Calculated properties

BiTeCl/SnSe2 heterobilayer
functional: HSE06 with r2SCAN's spin-orbit shift
theoretical band gap of SnSe2: 1.45 eV
theoretical band gap of BiTeCl: 1.54 eV

PtSe2/SnS2 heterobilayer
functional: HSE06 with r2SCAN's spin-orbit shift
theoretical band gap of SnS2: 2.46 eV
theoretical band gap of PtSe2: 1.74 eV